First-principles data

With HSE06, we obtain for a Ce-on-Ti substitution (Ce<sub>Ti</sub>) in titanium mononitride (TiN) (site fraction 1/16) (remark: doubtful: the cell isn't fully relaxed) a density of states within about 0.4 eV of the Fermi level of 0.259 states/eV per atom.

With r2SCAN, we obtain for a (110)-cut slab of MnMoV<sub>2</sub> (about 8 Å thick, with hafnium in place of the outermost manganese) a work function of 4.50 eV.

Calculations on a (1 0 0)-oriented surface of rubidium tin trichloride (RbSnCl<sub>3</sub>) in P2<sub>1</sub>/m, #11 (thickness t = 22.0 Å) with r2SCAN yield a surface energy of 0.13 J/m².

With r²SCAN+D3(BJ), we obtain for a 2D sheet of digallium pentatelluride (Ga<sub>2</sub>Te<sub>5</sub>) in Cmc2<sub>1</sub>, #36 (2L) (remark: doubtful) a hole mass (harmonic mean over directions) of 0.453 m_e.

With LDA, we obtain for a neutral W vacancy (next to 3 Se and 3 Te) in W3MoSe5Te3 in P1 (24-atom cell) a calculated gap between filled and empty levels of 0.118 eV.

Calculations on a (1 0 0)-oriented surface of PdRh<sub>3</sub> in I4/mmm, #139 (thickness t = 3.8 Å) with TASK yield a density of states within about 0.2 eV of the Fermi level of 2.096 states/eV per atom.

With r2SCAN, we obtain for a (11-20)-oriented surface of Y<sub>3</sub>Se<sub>2</sub> in R-3m, #166 (thickness t = 5.8 Å) a surface energy of 1.02 J/m².

Calculations on a (11-20)-cut slab of platinum monoboride (PtB) (about 9 Å thick, with silver in place of the outermost platinum) with vdW-DF2 yield a work function of 4.50 eV.